Compound  Space group  Case  Method  Result
LiTiVC14S4  P1  -  DFT-r2SCAN  calculated density 2.60 g/cm³; E$_{hull}$ (compound itself excluded from the hull) 39 meV/atom; E$_{coh}$ 6.60 eV per atom; DOS at the Fermi level 0.12 per eV per atom
La2Zn2S5  Pbam  no spin  r²SCAN+rVV10  calculated density 4.88 g/cm³; E$_{coh}$ 4.81 eV per atom
Ge$_5$OSe$_4$  P$\bar{3}$, No. 147  -  r²SCAN+rVV10  calculated density 5.17 g/cm³; E$_{hull}$ (compound itself excluded from the hull) 46 meV/atom; E$_{coh}$ 3.83 eV per atom
CoPt$_2$IrTe$_6$  P2/m, No. 10  -  r²SCAN+rVV10  calculated density 10.00 g/cm³; E$_{hull}$ (compound itself excluded from the hull) 51 meV/atom; E$_{coh}$ 4.31 eV per atom; DOS at the Fermi level 0.29 per eV per atom
Sr$_4$O$_2$(SO$_4$)S  P1, No. 1  -  DFT-r2SCAN  calculated density 4.01 g/cm³; E$_{hull}$ (compound itself excluded from the hull) 77 meV/atom; E$_{coh}$ 5.05 eV per atom
DyMnSi  Cmcm, No. 63  -  DFT-r2SCAN  calculated density 6.72 g/cm³; DOS at the Fermi level 0.57 per eV per atom
ScHf$_2$N  P2$_1$/m, No. 11  -  DFT-r2SCAN  calculated density 9.92 g/cm³; E$_{hull}$ (compound itself excluded from the hull) 52 meV/atom; E$_{coh}$ 6.43 eV per atom; DOS at the Fermi level 0.56 per eV per atom
NaBiO$_2$  C2/c, No. 15  -  DFT-r2SCAN  calculated density 7.09 g/cm³; E$_{hull}$ (compound itself excluded from the hull) -19 meV/atom; E$_{coh}$ 3.73 eV per atom